Computed values

formula & space group & functional & result \\
\hline
BaYbCdSb2 & Cmc21 & r2SCAN+rVV10 & centroid of the occupied Cd 4d PDOS (E$_F$ = 0) -9.66 eV; 5s orbital population per Sb atom (occupied states) 1.6; centroid of the occupied Sb 5s PDOS (E$_F$ = 0) -9.57 eV; 5p orbital population per Sb atom (occupied states) 4.4; centroid of the occupied Sb 5p PDOS (E$_F$ = 0) -2.57 eV \\
Bi$_4$Y$_5$Te & Immm & r2SCAN+rVV10 & centroid of the occupied Te 5s PDOS (E$_F$ = 0) -12.68 eV; 5p orbital population per Te atom (occupied states) 4.6; centroid of the occupied Te 5p PDOS (E$_F$ = 0) -4.38 eV \\
SrIn12Bi6 & R-3 & r2SCAN+rVV10 & centroid of the occupied Bi 6p PDOS (E$_F$ = 0) -2.48 eV \\
Bi$_2$In$_3$Mg & I4$_1$/amd & r2SCAN+rVV10 & centroid of the occupied Bi 6p PDOS (E$_F$ = 0) -2.90 eV \\
Ag$_2$SbTe$_2$Se & Cmc2$_1$ & r2SCAN+rVV10 & centroid of the occupied Te 5s PDOS (E$_F$ = 0) -11.03 eV; 5p orbital population per Te atom (occupied states) 4.4; centroid of the occupied Te 5p PDOS (E$_F$ = 0) -2.44 eV; 4p orbital population per Se atom (occupied states) 4.6; centroid of the occupied Se 4p PDOS (E$_F$ = 0) -2.56 eV \\
Ag5BiSe6 & C2/m & r2SCAN & centroid of the occupied Se 4p PDOS (E$_F$ = 0) -2.93 eV \\
LaBaS$_2$ & R$\bar{3}$m & r2SCAN+rVV10 & centroid of the occupied S 3p PDOS (E$_F$ = 0) -4.23 eV \\
La3Mg2Sb6 & C2/m & r2SCAN+rVV10 & centroid of the occupied Sb 5p PDOS (E$_F$ = 0) -2.52 eV \\
UCr5P3 & P21/m & r2SCAN & centroid of the occupied P 3p PDOS (E$_F$ = 0) -4.83 eV \\
Cu$_6$Eu$_2$P$_5$ & I4/mmm & r2SCAN & centroid of the occupied P 3p PDOS (E$_F$ = 0) -4.67 eV \\
CuYCaAs$_2$ & P6$_3$mc & r2SCAN & centroid of the occupied As 4p PDOS (E$_F$ = 0) -2.82 eV \\
Ba$_2$TeSe$_3$ & Immm & r2SCAN+rVV10 & centroid of the occupied Se 4p PDOS (E$_F$ = 0) -2.56 eV \\
Ba2AlSbAs & P21/m & r2SCAN+rVV10 & centroid of the occupied Sb 5p PDOS (E$_F$ = 0) -2.80 eV; 4s orbital population per As atom (occupied states) 1.7; centroid of the occupied As 4s PDOS (E$_F$ = 0) -10.58 eV; 4p orbital population per As atom (occupied states) 4.6; centroid of the occupied As 4p PDOS (E$_F$ = 0) -2.38 eV \\
USnTe & P4/nmm & r2SCAN+rVV10 & centroid of the occupied Sn 5p PDOS (E$_F$ = 0) -2.23 eV; 5s orbital population per Te atom (occupied states) 1.6; centroid of the occupied Te 5s PDOS (E$_F$ = 0) -11.24 eV; 5p orbital population per Te atom (occupied states) 4.2; centroid of the occupied Te 5p PDOS (E$_F$ = 0) -2.95 eV \\
SnInBa$_2$Te$_5$ & Cmc2$_1$ & r2SCAN+rVV10 & centroid of the occupied Sn 5s PDOS (E$_F$ = 0) -6.35 eV; 5p orbital population per Sn atom (occupied states) 2.0; 5s orbital population per Te atom (occupied states) 1.8; centroid of the occupied Te 5s PDOS (E$_F$ = 0) -10.56 eV; 5p orbital population per Te atom (occupied states) 4.8; centroid of the occupied Te 5p PDOS (E$_F$ = 0) -1.93 eV \\
Y6Ge2AsTe3 & C2/m & r2SCAN+rVV10 & centroid of the occupied Te 5p PDOS (E$_F$ = 0) -3.89 eV \\
La$_8$AsSe$_4$S$_3$ & R$\bar{3}$m & r2SCAN+rVV10 & centroid of the occupied As 4p PDOS (E$_F$ = 0) -2.79 eV; 4p orbital population per Se atom (occupied states) 4.5; centroid of the occupied Se 4p PDOS (E$_F$ = 0) -4.27 eV; 3p orbital population per S atom (occupied states) 4.5; centroid of the occupied S 3p PDOS (E$_F$ = 0) -4.72 eV \\
Bi$_2$InSr$_2$ & Cmc2$_1$ & r2SCAN+rVV10 & centroid of the occupied Bi 6p PDOS (E$_F$ = 0) -2.66 eV \\
Ba2BiSnS5 & Cmc21 & r2SCAN+rVV10 & centroid of the occupied Sn 5s PDOS (E$_F$ = 0) -7.99 eV; 5p orbital population per Sn atom (occupied states) 2.0; 3p orbital population per S atom (occupied states) 5.0; centroid of the occupied S 3p PDOS (E$_F$ = 0) -3.55 eV \\
PtYbP & P$\bar{6}$m2 & r2SCAN & centroid of the occupied P 3p PDOS (E$_F$ = 0) -4.03 eV \\
La$_2$GeTe & R$\bar{3}$m & r2SCAN+rVV10 & centroid of the occupied Ge 4p PDOS (E$_F$ = 0) -0.75 eV; 5s orbital population per Te atom (occupied states) 1.6; centroid of the occupied Te 5s PDOS (E$_F$ = 0) -11.18 eV; 5p orbital population per Te atom (occupied states) 4.5; centroid of the occupied Te 5p PDOS (E$_F$ = 0) -2.92 eV \\
InSnSb & P3m1 & r2SCAN+rVV10 & centroid of the occupied Sn 5p PDOS (E$_F$ = 0) -3.24 eV; 5s orbital population per Sb atom (occupied states) 1.6; centroid of the occupied Sb 5s PDOS (E$_F$ = 0) -9.35 eV; 5p orbital population per Sb atom (occupied states) 3.4; centroid of the occupied Sb 5p PDOS (E$_F$ = 0) -3.02 eV \\
Lu$_2$CTe & P6$_3$/mmc & r2SCAN & centroid of the occupied Te 5s PDOS (E$_F$ = 0) -11.78 eV; 5p orbital population per Te atom (occupied states) 4.5; centroid of the occupied Te 5p PDOS (E$_F$ = 0) -3.34 eV \\
La7GeP5 & Cmcm & r2SCAN+rVV10 & centroid of the occupied Ge 4p PDOS (E$_F$ = 0) -1.25 eV; 3p orbital population per P atom (occupied states) 3.8; centroid of the occupied P 3p PDOS (E$_F$ = 0) -2.32 eV \\
Zr$_4$GeC$_2$Bi & P$\bar{6}$m2 & r2SCAN & centroid of the occupied C 2p PDOS (E$_F$ = 0) -3.44 eV; 6s orbital population per Bi atom (occupied states) 1.7; centroid of the occupied Bi 6s PDOS (E$_F$ = 0) -11.75 eV; 6p orbital population per Bi atom (occupied states) 3.4; centroid of the occupied Bi 6p PDOS (E$_F$ = 0) -3.65 eV \\
CrAlTe$_4$ & P2/m & r2SCAN+rVV10 & centroid of the occupied Te 5p PDOS (E$_F$ = 0) -2.37 eV \\
Rb2U2TiSe6 & C2/m & r2SCAN+rVV10 & centroid of the occupied Ti 3d PDOS (E$_F$ = 0) -2.12 eV; 4p orbital population per Se atom (occupied states) 4.6; centroid of the occupied Se 4p PDOS (E$_F$ = 0) -3.18 eV \\
Y$_4$C$_2$BiS & P$\bar{6}$m2 & r2SCAN & centroid of the occupied Bi 6p PDOS (E$_F$ = 0) -2.59 eV; 3p orbital population per S atom (occupied states) 4.7; centroid of the occupied S 3p PDOS (E$_F$ = 0) -4.15 eV \\
HfLa$_3$Sb$_5$ & P6$_3$/mcm & r2SCAN+rVV10 & centroid of the occupied Sb 5s PDOS (E$_F$ = 0) -9.20 eV; 5p orbital population per Sb atom (occupied states) 3.5; centroid of the occupied Sb 5p PDOS (E$_F$ = 0) -2.44 eV \\
Cr$_8$InCd$_3$S$_{16}$ & R3m & r2SCAN & centroid of the occupied Cr 3d PDOS (E$_F$ = 0) -3.52 eV; 3p orbital population per S atom (occupied states) 4.8; centroid of the occupied S 3p PDOS (E$_F$ = 0) -4.44 eV \\
La$_3$P$_2$Se & P$\bar{3}$m1 & r2SCAN+rVV10 & centroid of the occupied Se 4p PDOS (E$_F$ = 0) -4.07 eV \\
In$_3$Ta$_2$Y$_4$C$_3$ & C2/c & r2SCAN & centroid of the occupied In 5p PDOS (E$_F$ = 0) -2.26 eV; 2p orbital population per C atom (occupied states) 3.3; centroid of the occupied C 2p PDOS (E$_F$ = 0) -3.09 eV \\